First-principles data

Formula, System, Theory, Remark, Result
"CH₃/H(1 ML, fcc)/Ru(0001)", "undissociated, 0.99 molecules/nm²", r2SCAN+rVV10, "at best metastable, as a reacted form is lower in r2SCAN+rVV10", "q_ads (Bader, net) -0.12 e; adsorbate-induced work-function shift, Δφ -0.14 eV; absolute value of the Hirshfeld magnetic moment on the adsorbate 0.00 μ_B"
gaseous ZnCl(dmp), name: chloro(3-dimethylaminopropyl)zinc, ωB97M-V//ωB97X-D3(BJ), -, "E(cation, optimized) − E(cation, neutral geometry) -0.77 eV"
a-InGaO (In:Ga = 1:5), "O atom (bonded to 3 Ga at 1.87 to 1.98 Å) (the lower in coupling of 2 such), pristine, quenched model 1", HSE06 on r2SCAN geometries, such values missed their lab check; a learned potential made the glass, oxygen-17 quadrupolar coupling C_Q 6.48 MHz
reduced-density amorphous InGaZnO₄ (ρ = 4.75 g cm⁻³), "Zn atom (neighbours O at 1.84, 1.90 and 1.93 Å; H at 1.74 Å; nearest metal Ga at 2.91 Å; 1.74 Å from the defect) at interstitial H (charge 0; as H on metal; nearest metals Zn at 1.7 Å, In at 2.6 Å, In at 2.8 Å, In at 3.0 Å and Ga at 3.2 Å)", HSE06 on r2SCAN geometries, a learned potential made the glass; the structure isn't a minimum in HSE06; this form is never the stable one in HSE06, N_s↑ − N_s↓ in the atom's PAW sphere -0.010 electrons; spin-up minus spin-down p occupancy of the atom's PAW sphere 0.027 electrons; net spin of d character in the atom's projector augmented-wave sphere 0.065 electrons
"H-transfer step from adsorbed AlHCl to the Ni(111) surface, AlHCl* → AlCl* + H*", -, harmonic transition-state theory on optB88-vdW//rev-vdW-DF2, the same calculation in rev-vdW-DF2 missed its lab check on barriers; the saddle is mainly another motion than the bond's breaking, "log10 of the forward rate constant in s⁻¹ at 200 °C 10.6; log10 of the forward rate constant in s⁻¹ at 300 °C 11.0; log10 of the forward rate constant in s⁻¹ at 400 °C 11.3; log₁₀(k_−1/s⁻¹), reverse step, per site with θ = 1 for each reacting adsorbate, T = 300 °C 4.2"
a-SiO₂ with 4.1 OH/nm², "reaction O-Si(SiCl3)Cl2* + H2O → O-Si(SiCl3)Cl(OH)* + HCl (co-reactant's ligand exchange; following O-H* + Si2Cl6 → O-Si(SiCl3)Cl2* + HCl; the grafted Si is bonded to one O of the surface; SiCl3 = trichlorosilyl), periodic surface cell, 1.45 nm²", transition-state theory on rev-vdW-DF2//r2SCAN+rVV10, r2SCAN+rVV10 missed its lab check on barriers; a higher saddle may lie on the way; one patch of a glass that a learned potential made, "log10 of the reaction rate per free site in s⁻¹ from the gas at 1 Torr and 100 °C -0.3; log10 of the reaction rate per free site in s⁻¹ from the gas at 1 Torr and 200 °C -0.1; log10 of the reaction rate per free site in s⁻¹ from the gas at 1 Torr and 300 °C 0.1; log10 of the reaction rate per free site in s⁻¹ from the gas at 1 Torr and 400 °C 0.2; log₁₀ of the first-order rate constant for reaction from the adsorbed state, in s⁻¹, at 100 °C 4.3; log₁₀ of the first-order rate constant for reaction from the adsorbed state, in s⁻¹, at 200 °C 5.7"
"TiO₂ (anatase, (101) surface, no adsorbates)", "ordered monolayer of the carboxylic acid C12H24O2 (R-COOH → RCOO* + H*, R = undecyl, H* on a surface anion), 1-molecule cell, 2.58 molecules/nm²", rev-vdW-DF2, this kind of calculation missed its lab check; such changes were mostly too negative, "work function shift relative to the uncoated surface, from the vacuum potential step in the absence of band bending -1.42 eV"
"aqueous cleavage of the Si-O bond of SiF-O at a corner of the cube Si8O12, whose other corners bear H (a cluster model of SiO2) by H3PO4", "plus 3 explicit H2O, etchant conc. 1 M, proceeding associatively", ωB97M-V/C-PCM//B3LYP-D4, this method missed its lab check; the change with temperature is unreliable, log10(k_Eyring/s⁻¹) per bond at 80 °C with 1 mol/L etchant -1.5; log10(k_Eyring/s⁻¹) per bond at 160 °C with 1 mol/L etchant -0.9
the reaction SiH3SiH2* → SiH3* + SiH2* on Mo(110), -, rev-vdW-DF2, this method missed its lab check; the saddle is mainly another motion than the bond's breaking; further bonds break past the saddle, activation barrier relative to the adsorbed reactant 0.28 eV
organosilicate glass (SiCOH) with two methyl groups to three Si (modelled as Si27C18O45H54), "one Ne atom, at one cell's bottleneck, centred 1.88 Å from the nearest atom of the undisturbed glass, closest contact Ne to H 2.09 Å", transition-state theory on r2SCAN+rVV10, not checked against measurements; the glass is a bond-switching model; uncertain by an order of magnitude or more; a real film may be far more permeable, "log₁₀[P/(mol m⁻¹ s⁻¹ Pa⁻¹)] (that cell, dilute gas, 25 °C) -17.2; log₁₀[P/(mol m⁻¹ s⁻¹ Pa⁻¹)] (that cell, dilute gas, 200 °C) -15.8; log₁₀[P/(mol m⁻¹ s⁻¹ Pa⁻¹)] (that cell, dilute gas, 400 °C) -15.1"
"H-transfer step from adsorbed CH₂NH to the Rh(111) surface, CH₂NH* → CH₂N* + H*", -, harmonic transition-state theory on optB88-vdW//rev-vdW-DF2, the same calculation in rev-vdW-DF2 missed its lab check on barriers, "log10 of the forward rate constant in s⁻¹ at 200 °C 3.4; log10 of the forward rate constant in s⁻¹ at 300 °C 5.2; log10 of the forward rate constant in s⁻¹ at 400 °C 6.5; log₁₀(k_−1/s⁻¹), reverse step, per site with θ = 1 for each reacting adsorbate, T = 300 °C 2.7; log10 of the reactive sticking probability at 300 °C 0.0"
oxygen vacancy complexed with hydrogen in the vicinity of the interface of amorphous Al₂O₃ with bixbyite-type In₂O₃(001), at a depth of 5.2 Å in amorphous Al₂O₃ from interface 1, HISS, one site in one model; a metastable level in HSE06; the passivant doesn't stay bonded at the defect; includes a wider rearrangement of the stack; the same calculation in HSE06 missed its lab check, (+2/+1) charge-transition level measured from the valence-band top of bixbyite In₂O₃ 1.67 eV